Computed values

## a-In–Ga–Zn–O with cation ratio In:Ga:Zn = 2:3:1, O atom (bonded to 3 Ga; 3.34 Å from the defect) at interstitial H (charge -1; as H on metal; nearest metals Ga at 1.6 Å, In at 1.9 Å, Ga at 2.9 Å, In at 3.3 Å and Ga at 3.4 Å)
LAK on r2SCAN geometries results
remark: such values missed their lab check; a learned potential made the glass; usually not the lowest form at this charge; includes a lasting rearrangement of the glass
¹⁷O QCC (C_Q): 6.05 MHz

## a-In–Ga–Zn–O with cation ratio In:Ga:Zn = 1:4:1, O atom (bonded to 1 In, 2 Ga and 1 Zn at 1.97 to 2.23 Å), sample 3, generated by quenching, no defect introduced
LAK on r2SCAN geometries results
remark: such values missed their lab check; a learned potential made the glass
¹⁷O QCC (C_Q): 1.67 MHz

## indium zinc oxide (amorphous, 2 In per 1 Zn), O atom (bonded to 3 In; 3.58 Å from the defect) at an O vacancy (charge +2; the missing O was bonded to 3 In and 1 Zn; nearest metals In at 2.0 Å, Zn at 2.4 Å, In at 2.5 Å, In at 2.6 Å and Zn at 3.2 Å)
r²SCAN results
remark: such values missed their lab check; a learned potential made the glass
¹⁷O QCC (C_Q): 5.57 MHz
η_Q: 0.30

## amorphous In-Ga oxide (In:Ga = 1:5), O atom (bonded to 1 In and 2 Ga at 1.84 to 2.40 Å), defect-free, quenched sample 4
LAK on r2SCAN geometries results
remark: such values missed their lab check; a learned potential made the glass
¹⁷O QCC (C_Q): 4.79 MHz

## gallium zinc oxide (amorphous, 1 Ga per 1 Zn), O atom (bonded to 1 Ga and 2 Zn; 3.49 Å from the defect) at an O vacancy (charge +2; the missing O was bonded to 2 Ga and 1 Zn; nearest metals Ga at 3.0 Å, Zn at 3.0 Å, Ga at 3.0 Å, Ga at 3.0 Å and Ga at 3.7 Å)
LAK on r2SCAN geometries results
remark: such values missed their lab check; a learned potential made the glass; includes a lasting rearrangement of the glass
¹⁷O QCC (C_Q): 5.11 MHz

## amorphous Ga2O3, O atom (bonded to 3 Ga; 2.86 Å from the defect) at interstitial H (charge -1; as H on metal; nearest metals Ga at 1.5 Å, Ga at 2.6 Å, Ga at 2.6 Å, Ga at 2.7 Å and Ga at 3.4 Å)
r²SCAN results
remark: such values missed their lab check; a learned potential made the glass; usually not the lowest form at this charge
¹⁷O QCC (C_Q): 6.06 MHz
η_Q: 0.32

## a-In–Ga–Zn–O with cation ratio In:Ga:Zn = 2:1:2, O atom (bonded to 2 In and 1 Ga; 3.32 Å from the defect) at an O vacancy holding one H (charge +1; as H on metal; the missing O was bonded to 2 Ga and 1 Zn; nearest metals Ga at 1.7 Å, Zn at 2.1 Å, Ga at 2.8 Å, Zn at 2.9 Å and In at 3.4 Å)
r²SCAN results
remark: such values missed their lab check; a learned potential made the glass; includes a lasting rearrangement of the glass
¹⁷O QCC (C_Q): 6.59 MHz
η_Q: 0.15

## a-In–Ga–Zn–O with cation ratio In:Ga:Zn = 3:2:1, O atom (bonded to 2 In, 1 Ga and 1 Zn at 1.87 to 2.23 Å), sample 5, generated by quenching, no defect introduced
LAK on r2SCAN geometries results
remark: such values missed their lab check; a learned potential made the glass
¹⁷O QCC (C_Q): -2.77 MHz

## gallium zinc oxide (amorphous, 5 Ga per 1 Zn), O atom (bonded to 3 Ga at 1.84 to 1.87 Å), sample 6, generated by quenching, no defect introduced
LAK on r2SCAN geometries results
remark: such values missed their lab check; a learned potential made the glass
¹⁷O QCC (C_Q): 4.88 MHz

## amorphous In-Ga oxide (In:Ga = 2:1), O atom (bonded to 3 In and 1 Ga; 3.51 Å from the defect) at an O vacancy with one H 4.4 Å away (charge +1; as H on metal; the missing O was bonded to 1 In and 2 Ga; the metals nearest to the vacant site are Ga at 2.1 Å, Ga at 2.5 Å, In at 2.7 Å, In at 3.1 Å and Ga at 3.2 Å)
LAK on r2SCAN geometries results
remark: such values missed their lab check; a learned potential made the glass
¹⁷O QCC (C_Q): 3.06 MHz

## amorphous In-Ga oxide (In:Ga = 1:2), O atom (bonded to 3 In and 1 Ga; 3.40 Å from the defect) at interstitial H (charge +1; as a hydroxyl; nearest metals Ga at 2.3 Å, In at 2.6 Å, In at 2.6 Å, Ga at 2.7 Å and Ga at 2.7 Å)
LAK on r2SCAN geometries results
remark: such values missed their lab check; a learned potential made the glass
¹⁷O QCC (C_Q): 1.81 MHz

## amorphous In-Ga-Zn oxide (In:Ga:Zn = 10:1:1), O atom (bonded to 3 In; 3.04 Å from the defect) at interstitial H (charge -1; as H on metal; nearest metals In at 1.8 Å, Zn at 2.7 Å, In at 2.9 Å, In at 3.3 Å and Ga at 3.3 Å)
r²SCAN results
remark: such values missed their lab check; a learned potential made the glass; the structure isn't a minimum in HSE06; usually not the lowest form at this charge
¹⁷O QCC (C_Q): 4.89 MHz
η_Q: 0.64

## indium zinc oxide (amorphous, 1 In per 2 Zn), O atom (bonded to 3 In and 1 Zn; to 2 In and 1 Zn without the defect; 2.81 Å from the defect) at an O vacancy (charge +2; the missing O was bonded to 2 In and 1 Zn; nearest metals In at 2.1 Å, Zn at 2.2 Å, In at 2.3 Å, Zn at 2.6 Å and Zn at 3.2 Å)
HSE06 on r2SCAN geometries results
remark: such values missed their lab check; a learned potential made the glass
¹⁷O QCC (C_Q): -2.76 MHz

## indium gallium oxide (amorphous, 3 In per 1 Ga), O atom (bonded to 3 In and 1 Ga; 3.71 Å from the defect) at interstitial H (charge -1; as a hydroxyl; nearest metals In at 2.6 Å, In at 2.6 Å, In at 3.0 Å, In at 3.0 Å and Ga at 3.2 Å)
r²SCAN results
remark: such values missed their lab check; a learned potential made the glass; it may ionize in a larger cell; metals trap two of the electrons, and in HSE06 such forms are almost never as stable as charge +1; includes a lasting rearrangement of the glass
¹⁷O QCC (C_Q): 1.45 MHz
η_Q: 0.40

## a-In–Ga–Zn–O with cation ratio In:Ga:Zn = 1:1:2, O atom (bonded to 2 In and 1 Zn; 3.49 Å from the defect) at interstitial H (charge +1; as a hydroxyl; nearest metals Ga at 2.5 Å, In at 2.6 Å, In at 2.7 Å, Ga at 2.9 Å and Zn at 3.0 Å)
LAK on r2SCAN geometries results
remark: such values missed their lab check; a learned potential made the glass
¹⁷O QCC (C_Q): 5.09 MHz

## a-In–Ga–Zn–O with cation ratio In:Ga:Zn = 2:1:3, O atom (bonded to 2 In and 2 Zn at 2.00 to 2.14 Å), sample 7, generated by quenching, no defect introduced
r2SCAN with semicore states results
remark: such values missed their lab check; a learned potential made the glass; the sign means little, as η is near 1
¹⁷O QCC (C_Q): 2.90 MHz